Compound; Space group; System; Theory; Deformation potential constant for holes [eV]; AMSET input high-frequency relative permittivity; Static dielectric constant ε_s (AMSET input); ħω_po [meV]; Longitudinal elastic constant c_l (input to AMSET) [GPa]
Be₃Te₂Se; Cmc2₁, #36; temperature: 300, carriers: holes, doping: 19; r2SCAN meta-GGA; 2.2; 6.5; 8.0; 63; 127